[r2SCANh] PdS2O5 (C2/c): calculated E_gap = 1.94 eV
[TM] AgAuHf (I4mm, tetragonal): calculated E_gap = 0.00 eV
[PBE0] Pt3S8Sn (C2/m, monoclinic), under biaxial strain of +2.4% in the (100) plane, other dimensions fixed: calculated E_gap = 2.06 eV
[TM] BaRuPtO6 (P312): calculated E_gap = 0.00 eV